| Formula | Space group | Method | Remark | Energy of mixing ΔE_mix (reference states: NaF and NaBr, both in space group Fm-3m) [meV per atom] |
|---|---|---|---|---|
| tetragonal Na2BrF | P4/mmm | PET-OMAD-S (machine-learned potential) | doubtful: the cell and its end members may not have kept one structure | 197.8 |